Simulation summary

According to rev-vdW-DF2, the reaction Al(N(CH3)2)2(Me-amd)* → Al(N(CH3)2)(Me-amd)* + N(CH3)2* on Al-terminated Ni2Al3(10-11) (Me-amd: N,N'-dimethylacetamidinate) (remark: this method missed its lab check; the barrier may be far too high, as the path may not begin at the reactant's lowest pose) has a transition-state energy relative to the adsorbed reactant of 0.87 eV and a TS energy vs. gas-phase reactant of -2.33 eV. At the harmonic transition-state theory on rev-vdW-DF2 level, SiHCl$_{3}$* dissociation into SiCl$_{3}$* and H* on Si-terminated NbSi$_{2}$(10$\bar{1}$2) with 9.1 preadsorbed Cl atoms per nm² (in-plane cell area 1.53 nm²) (remark: this method missed its lab check on clean surfaces' barriers; the surface itself rearranges; the layer rearranges into a lower form than its reference; an adsorbed state may be short-lived; the layer has a lower arrangement that the search missed; counts from the reactant's rearranged layer; the top may be too high, as its layer is in a higher form than the reactant's; the search may have missed a lower arrangement of the layer; may include a further rebuilding of the surface; may be too fast, as any rise to the separated fragments isn't counted) shows a log10 of the forward rate constant in s⁻¹ at 200 °C of -5.5, a log10 of the forward rate constant in s⁻¹ at 300 °C of -2.4 and a log10 of the forward rate constant in s⁻¹ at 400 °C of -0.2. At the HSE06 level, Pt on Hf's site in HfZrO4 in Pc (polar orthorhombic phase, Hf and Zr in alternate (001) planes, charge -1, spin 1/2, about C1 symmetry, nucleus: Pt with 5 O at 2.02 to 2.20 Å, part of the defect and with the most spin) (remark: transition-metal guests' couplings missed their lab check; much of the isotropic part may be the PAW potential's error; the orbital term is left out, and may be large) shows a smallest-magnitude principal value of the ¹⁹⁵Pt hyperfine tensor of 1225 MHz, a ¹⁹⁵Pt hyperfine A-tensor eigenvalue of intermediate magnitude of 1454 MHz, a platinum-195 hyperfine interaction principal value of largest magnitude of 2034 MHz and a core contribution to the ¹⁹⁵Pt Fermi-contact term (A$_{1c}$) of -1229 MHz. At the r2SCAN level, a Si vacancy with added H near the interface of HfO2/SiO2 on Si0.75Ge0.25(001) strained to Si (3.1 Å from interface 1 into the Si$_{0.75}$Ge$_{0.25}$, whose upper (001) face abuts SiO$_{2}$) (remark: one site in one model; this method missed its lab check) shows a Si–H bond length in charge state -1 of 1.494 Å, a harmonic ν(Si-H) at charge state -1 of 2082 cm^-1, an anharmonic silicon-hydrogen stretching wavenumber, charge -1 of 1967 cm^-1, a harmonic Si–²H stretching frequency, charge state -1 of 1498 cm^-1 and an anharmonic Si-D LVM wavenumber, q = -1 of 1439 cm^-1.